Computed values

HSE06 predicts that a (110) slab of cobalt monoboride (CoB) [#141] (film thickness 5.2 Å) (remark: doubtful: it includes the strain energy of another functional's geometry) has an E<sub>surf</sub> of 2.61 J m⁻².
PBEsol gives the (11-20) surface of SrAg2SeTe [P3m1] (9.0 Å film) an E<sub>surf</sub> of 0.42 J m⁻².
HISS gives the (10-10) surface of Y3IrPd2Al3 [P-62m] (18.1 Å film) (remark: doubtful: it includes the strain energy of another functional's geometry) an E<sub>surf</sub> of 1.33 J m⁻².
PET-OMAD-S+D3(BJ) (machine-learned potential) predicts that the (100) surface of NaAgN2O4 [Fdd2] (7.7 Å film) has an E<sub>surf</sub> of 0.27 J m⁻².
PBEsol gives the (10-10) ordered ScTe<sub>0.5</sub>Se<sub>0.5</sub> surface [#166] (film thickness 11.4 Å) an E<sub>surf</sub> of 0.98 J m⁻².
HSEsol gives the (11-20) surface of LaAu2ZnGa2 [P-3m1] (6.6 Å film) (remark: doubtful: it includes the strain energy of another functional's geometry) an E<sub>surf</sub> of 1.21 J m⁻².
r2SCAN gives the (010) Sr<sub>2</sub>AgAl surface [#11] (film thickness 9.3 Å) an E<sub>surf</sub> of 0.66 J m⁻².
HSEsol predicts that the (110) surface of MgTiTa [P4/nmm] (6.9 Å film) (remark: doubtful: it includes the strain energy of another functional's geometry) has an E<sub>surf</sub> of 1.90 J m⁻².
HSE06 predicts that the (100) surface of SrTiN2 [P4/nmm] (9.6 Å film) has an E<sub>surf</sub> of 1.32 J m⁻².
PBEsol gives the (001) Mg<sub>8</sub>In<sub>3</sub> surface [#12] (film thickness 11.1 Å) an E<sub>surf</sub> of 0.77 J m⁻².
MACE-MPA-0 (machine-learned potential) gives the (110) surface of AuAgIn [I4mm] (10.1 Å film) an E<sub>surf</sub> of 0.42 J m⁻².
PET-OMAD-S (machine-learned potential) predicts that the (11-20) surface of InAlTe2 [R3m] (8.1 Å film) (remark: doubtful) has an E<sub>surf</sub> of 0.20 J m⁻².
PBEsol predicts that the (100) ordered Ni<sub>2</sub>Ge<sub>0.5</sub>Si<sub>0.5</sub> surface [#31] (film thickness 3.7 Å) has an E<sub>surf</sub> of 2.01 J m⁻².
BLYP gives the (100) SrIr<sub>2</sub>Si<sub>2</sub> surface [#129] (film thickness 8.3 Å) (remark: doubtful: it includes the strain energy of another functional's geometry) an E<sub>surf</sub> of 0.91 J m⁻².
WC predicts that the (100) Ni<sub>2</sub>HfGe<sub>2</sub> surface [#129] (film thickness 7.5 Å) (remark: doubtful: it includes the strain energy of another functional's geometry) has an E<sub>surf</sub> of 1.84 J m⁻².
r2SCAN predicts that the (11-20) Mg<sub>2</sub>CoSn surface [#194] (film thickness 8.8 Å) has an E<sub>surf</sub> of 1.17 J m⁻².
r2SCAN gives the (110) HfTiCu surface [#107] (film thickness 6.4 Å) an E<sub>surf</sub> of 2.11 J m⁻².
MACE-MPA-0 (machine-learned potential) predicts that the (100) TaV<sub>5</sub>C<sub>4</sub> surface [#12] (film thickness 12.3 Å) has an E<sub>surf</sub> of 2.21 J m⁻².
HSE06 gives the (110) Cs<sub>4</sub>TlCl<sub>5</sub> surface [#79] (film thickness 22.7 Å) an E<sub>surf</sub> of 0.15 J m⁻².
r2SCAN gives the (001) Hf<sub>2</sub>Ta<sub>3</sub> surface [#12] (film thickness 8.7 Å) an E<sub>surf</sub> of 2.24 J m⁻².
r2SCAN predicts that the (010) HfPd<sub>6</sub>Zn<sub>5</sub> surface [#65] (film thickness 12.0 Å) has an E<sub>surf</sub> of 1.52 J m⁻².
r2SCAN+SOC predicts that the (11-20) Ta<sub>2</sub>WN<sub>3</sub> surface [#187] (film thickness 8.7 Å) (remark: doubtful: it includes the strain energy of another functional's geometry) has an E<sub>surf</sub> of 2.61 J m⁻².
HSE06 predicts that the (010) surface of PtPd5 [C2/m] (16.5 Å film) (remark: doubtful: it includes the strain energy of another functional's geometry) has an E<sub>surf</sub> of 1.59 J m⁻².
vdW-DF2 gives the (10-10) surface of Hf3Ti3GeSi2 [P-62m] (18.1 Å film) (remark: doubtful: it includes the strain energy of another functional's geometry) an E<sub>surf</sub> of 2.05 J m⁻².